Within r²SCAN, Th2Be2AlSi (P-6m2) is found to have a magnetic moment per atom of 0.00 μ_B/atom. Sr4SiAs4 (I-42m) was studied in r2SCAN+rVV10, where its magnetic moment per atom equals 0.00 μ_B/atom. Within r2SCAN+rVV10, BaPdTe (P-6m2) is found to have a magnetic moment per atom of 0.00 μ_B/atom. Within r2SCAN+rVV10, Pd3Tl2Se2 (R-3m) is found to have a magnetic moment per atom of 0.00 μ_B/atom.